Calculated properties

According to DFT (r2SCAN), Co2Pd3Pt4 [C2/m] has a density of states within about 0.2 eV of the Fermi level of 0.826 states/eV per atom, a spin polarisation near the Fermi level of -39.56 % and a largest spin moment on one atom of 2.241 μB. According to r2SCAN-L, Ir3Pd5 [P4/mmm] has a density of states within about 0.2 eV of the Fermi level of 1.657 states/eV per atom. According to DFT (LDA), CoNiCl6 [P-31m] has a density of states within about 0.2 eV of the Fermi level of 0.506 states/eV per atom, a spin polarisation near the Fermi level of 92.14 % and a largest spin moment on one atom of 0.736 μB. According to DFT (r2SCAN), Mn3NiS6 [R-3] (remark: doubtful) has a density of states within about 0.2 eV of the Fermi level of 0.303 states/eV per atom, a spin polarisation near the Fermi level of 99.95 % and a largest spin moment on one atom of 3.898 μB. According to MS-PBEl, La3Zn2N3P2 [I4/mmm] has a density of states within about 0.2 eV of the Fermi level of 0.384 states/eV per atom. According to DFT (PBEsol), Mo3PtB4 [Pmmm] (under uniaxial strain of +1.5% in the [100] direction, other dimensions fixed) has a density of states within about 0.2 eV of the Fermi level of 0.487 states/eV per atom, an energy relative to the unstrained cell of 3.027 meV/atom and a uniaxial stress, positive in tension of 6.748 GPa. At the HSE12+SOC level, ordered CaAl1.5Ga2.5 [Amm2] shows a density of states within about 0.2 eV of the Fermi level of 0.189 states/eV per atom. According to DFT (PBEsol), rutile-type tantalum(IV) oxide ((110) biaxial strain, ε = -1.2%) has a density of states within about 0.2 eV of the Fermi level of 0.380 states/eV per atom, an energy relative to the unstrained cell of 7.242 meV/atom and a mean in-plane stress, positive in tension of -8.168 GPa. At the DFT (PBEsol) level, LuCoGa5 [P4/mmm] shows a density of states within about 0.2 eV of the Fermi level of 0.274 states/eV per atom. According to r2SCAN+D3(BJ), Sn3S4Te2 [P3m1] (+1% biaxial strain in the (0001) plane) has a density of states within about 0.2 eV of the Fermi level of 0.207 states/eV per atom, an energy relative to the unstrained cell of 1.615 meV/atom and a mean in-plane stress, positive in tension of 1.090 GPa. According to HISS, Fe5Co2Pt [R3m] (on the lattice of Fe5Co2Ni) has a density of states within about 0.2 eV of the Fermi level of 0.281 states/eV per atom, a spin polarisation near the Fermi level of -28.05 % and a largest spin moment on one atom of 3.284 μB. According to DFT (r2SCAN), FeCo2Ga4 [I4/mmm] ((001) biaxial strain, ε = +2.4%) (remark: doubtful) has a density of states within about 0.2 eV of the Fermi level of 0.322 states/eV per atom, a spin polarisation near the Fermi level of -64.76 % and a largest spin moment on one atom of 1.920 μB.